{"formula": "CdTe", "case": "Te_i defect, total magnetic moment 1 μB for q = +1 and 0 μB for q = 0", "xc": "HISS", "remark": "such barriers missed their lab check, and real ones can be far lower", "activation barrier for capture of a hole at charge 0, Marcus model [eV]": 0.01}
{"formula": "wurtzite GaN", "sg": "P63mc", "case": "B on Ga's site next to a vacancy of N, net spin 1 μB at charge +2 and 0 μB at charge +1, in a metastable form at charge +1", "xc": "DD-r2SCAN", "remark": "one charge is never the lowest (negative U); such barriers missed their lab check, and real ones can be far lower", "Marcus-theory energy barrier to electron capture, initial charge +2 [eV]": 0.74, "classical barrier to hole trapping by the defect in charge state +1, from configuration-coordinate curves [eV]": 0.00, "activation barrier for capture of a hole at charge +1, Marcus model [eV]": 0.00}
{"formula": "ZnO", "case": "Va_O–Cu_Zn center, total magnetic moment 0 μB for q = +1 and 1 μB for q = 0", "xc": "DFT-r2SCAN", "remark": "one charge is never the lowest (negative U); one vibration describes it poorly; from an extrapolated curve; such barriers missed their lab check, and real ones can be far lower", "Marcus-theory energy barrier to electron capture, initial charge +1 [eV]": 0.23, "activation barrier for capture of a hole at charge 0, Marcus model [eV]": 0.01}
{"formula": "4H-SiC", "case": "H_i–B_C center, at the k site of C, total magnetic moment 1 μ_B for q = -1 and 0 μ_B for q = -2", "xc": "DFT-r2SCAN", "remark": "one charge is never the lowest (negative U); the pair isn't bound at some charges; other motions may carry the capture; the carrier moves to other atoms on the way, and a lower barrier may exist; one vibration describes it poorly; from an extrapolated curve; such barriers missed their lab check, and real ones can be far lower", "activation barrier for capture of a hole at charge -2, Marcus model [eV]": 0.08}
{"formula": "BN", "sg": "F-43m", "case": "Ti on B's site, net spin 0 μB at charge +1 and 1 μB at charge 0", "xc": "DFT-HSE06", "remark": "such barriers missed their lab check, and real ones can be far lower", "Marcus-theory energy barrier to electron capture, initial charge +1 [eV]": 1.94}
{"formula": "ZrSiO4", "sg": "I41/amd", "case": "vacancy of Zr, net spin 2 μB at charge +2 and 1 μB at charge +1", "xc": "DFT-HSE06", "remark": "the carrier changes its orbital on the way; a real capture probably passes through an excited state; such barriers missed their lab check, and real ones can be far lower", "activation barrier for capture of a hole at charge +1, Marcus model [eV]": 0.03}
{"formula": "Ge", "case": "Va_Ge–Si_Ge center, total magnetic moment 2 μB for q = -2 and 1 μB for q = -3", "xc": "DD-r2SCAN", "remark": "the spin is unsure; the pair isn't bound at some charges; depends on the cell's size; such barriers missed their lab check, and real ones can be far lower", "Marcus-theory energy barrier to electron capture, initial charge -2 [eV]": 0.04}
{"formula": "AlN", "case": "Re_Al defect, spin magnetic moments of 0 and 1 μB in charge states 0 and -1, respectively, metastable in charge state -1", "xc": "HISS", "remark": "such barriers missed their lab check, and real ones can be far lower", "Marcus-theory energy barrier to electron capture, initial charge 0 [eV]": 0.15}
{"formula": "Si", "case": "Cu_i–Ge_Si center, total magnetic moment 0 μB for q = +1 and 1 μB for q = 0", "xc": "HISS", "remark": "depends on the cell's size; such barriers missed their lab check, and real ones can be far lower", "Marcus-theory energy barrier to electron capture, initial charge +1 [eV]": 0.18}
{"formula": "C-type Sc2O3", "case": "N_O defect, total magnetic moment 0 μB for q = +1 and 1 μB for q = 0", "xc": "DFT-HSE06", "remark": "a lower electronic state was found; the carrier changes its orbital on the way; one vibration describes it poorly; such barriers missed their lab check, and real ones can be far lower", "Marcus-theory energy barrier to electron capture, initial charge +1 [eV]": 0.05, "classical barrier to hole trapping by the defect in charge state 0, from configuration-coordinate curves [eV]": 0.08, "activation barrier for capture of a hole at charge 0, Marcus model [eV]": 0.11}
{"formula": "tetragonal SrTiO3", "sg": "I4/mcm", "case": "Cu on Ti's site, net spin 1 μB at charge +2 and 0 μB at charge +1", "xc": "DFT-r2SCAN", "remark": "depends on the cell's size; may include a distortion of the host itself; from an extrapolated curve; such barriers missed their lab check, and real ones can be far lower", "Marcus-theory energy barrier to electron capture, initial charge +2 [eV]": 0.60, "classical barrier to hole trapping by the defect in charge state +1, from configuration-coordinate curves [eV]": 0.16, "activation barrier for capture of a hole at charge +1, Marcus model [eV]": 0.17}
{"formula": "α-quartz SiO2", "sg": "#154", "case": "Hf_Si–F_O center, spin magnetic moments of 0 and 1 μB in charge states +1 and 0, respectively, metastable in charge state 0", "xc": "HISS", "remark": "it has rearranged away from the named sites; one charge is never the lowest (negative U); one vibration describes it poorly; such barriers missed their lab check, and real ones can be far lower", "Marcus-theory energy barrier to electron capture, initial charge +1 [eV]": 0.00}
{"formula": "monoclinic Ga2O3", "case": "Au_Ga defect, 6-fold O-coordinated Ga site, mean distance 2.00 Å, total magnetic moment 1 μB for q = +1 and 0 μB for q = 0", "xc": "DFT-r2SCAN", "remark": "the host also self-traps holes; such barriers missed their lab check, and real ones can be far lower", "activation barrier for capture of a hole at charge 0, Marcus model [eV]": 0.03}
{"formula": "monoclinic ZrO2", "sg": "#14", "case": "vanadium-for-Zr substitution, total magnetic moment 1 μB for q = 0 and 2 μB for q = -1", "xc": "DFT-HSE06", "remark": "the carrier changes its orbital on the way; the host also self-traps holes; such barriers missed their lab check, and real ones can be far lower", "activation barrier for capture of a hole at charge -1, Marcus model [eV]": 0.28}
{"formula": "monoclinic HfO2", "sg": "P21/c", "case": "Ti on Hf's site next to interstitial N, net spin 0 μB at charge +3 and 1 μB at charge +2, in a metastable form at charge +3", "xc": "DFT-HSE06", "remark": "such barriers missed their lab check, and real ones can be far lower", "Marcus-theory energy barrier to electron capture, initial charge +3 [eV]": 1.67}
{"formula": "ordered Hf0.5Zr0.5O2", "sg": "#7", "case": "Va_Hf defect, total magnetic moment 1 μB for q = -1 and 0 μB for q = -2", "xc": "HISS", "remark": "the host also self-traps holes; such barriers missed their lab check, and real ones can be far lower", "activation barrier for capture of a hole at charge -2, Marcus model [eV]": 0.09}
{"formula": "rutile SnO2", "sg": "P42/mnm", "case": "Zn on Sn's site, net spin 2 μB at charge 0 and 1 μB at charge -1", "xc": "DFT-HSE06", "remark": "the same atoms are lower as another defect; the carrier changes its orbital on the way; such barriers missed their lab check, and real ones can be far lower", "Marcus-theory energy barrier to electron capture, initial charge 0 [eV]": 0.13, "activation barrier for capture of a hole at charge -1, Marcus model [eV]": 0.00}
{"formula": "zinc-blende GaAs", "sg": "F-43m", "case": "N on As's site next to a vacancy of As, net spin 1 μB at charge 0 and 0 μB at charge -1, in a metastable form at charge 0", "xc": "DFT-HSE06", "remark": "one charge is never the lowest (negative U); one vibration describes it poorly; from an extrapolated curve; such barriers missed their lab check, and real ones can be far lower", "Marcus-theory energy barrier to electron capture, initial charge 0 [eV]": 0.00, "classical barrier to hole trapping by the defect in charge state -1, from configuration-coordinate curves [eV]": 0.04, "activation barrier for capture of a hole at charge -1, Marcus model [eV]": 0.01}
{"formula": "GaP", "case": "Sn_P defect, total magnetic moment 2 μB for q = +1 and 1 μB for q = 0", "xc": "DFT-HSE06", "remark": "the spin is unsure; the carrier changes its orbital on the way; such barriers missed their lab check, and real ones can be far lower", "activation barrier for capture of a hole at charge 0, Marcus model [eV]": 0.00}
{"formula": "MgO", "case": "Ti_Mg defect, total magnetic moment 1 μB for q = +1 and 2 μB for q = 0", "xc": "DFT-HSE06", "remark": "the carrier changes its orbital on the way; such barriers missed their lab check, and real ones can be far lower", "Marcus-theory energy barrier to electron capture, initial charge +1 [eV]": 0.01}
{"formula": "zinc-blende ZnSe", "sg": "F-43m", "case": "vacancy of Zn, net spin 0 μB at charge 0 and 1 μB at charge -1, in a metastable form at charge -1", "xc": "DFT-r2SCAN", "remark": "the spin is unsure; one vibration describes it poorly; one charge would lose its carrier to a band; from an extrapolated curve; such barriers missed their lab check, and real ones can be far lower", "Marcus-theory energy barrier to electron capture, initial charge 0 [eV]": 0.01, "classical barrier to hole trapping by the defect in charge state -1, from configuration-coordinate curves [eV]": 0.65, "activation barrier for capture of a hole at charge -1, Marcus model [eV]": 0.45}
{"formula": "bixbyite In2O3", "sg": "#206", "case": "C_O defect, spin magnetic moments of 1 and 0 μB in charge states +5 and +4, respectively, metastable in charge state +4", "xc": "DD-r2SCAN", "remark": "it has rearranged away from the named sites; one charge is never the lowest (negative U); the same atoms are lower as another defect; an unsure charge correction; the host also self-traps holes; from an extrapolated curve; such barriers missed their lab check, and real ones can be far lower", "activation barrier for capture of a hole at charge +4, Marcus model [eV]": 0.59}
{"formula": "β-Si3N4", "case": "Va_N–C_Si center, N sublattice position coordinated by 3 Si atoms, mean separation 1.74 Å, total spin magnetization 1 μB (charge state 0), 0 μB (charge state -1), metastable state of the 0 defect", "xc": "DD-r2SCAN", "remark": "other motions may carry the capture; such barriers missed their lab check, and real ones can be far lower", "Marcus-theory energy barrier to electron capture, initial charge 0 [eV]": 0.53}
{"formula": "alpha-Al2O3", "case": "Na_Al defect, total magnetic moment 1 μB for q = -1 and 0 μB for q = -2", "xc": "DFT-r2SCAN", "remark": "less sure for a partly filled level; such barriers missed their lab check, and real ones can be far lower", "activation barrier for capture of a hole at charge -2, Marcus model [eV]": 0.04}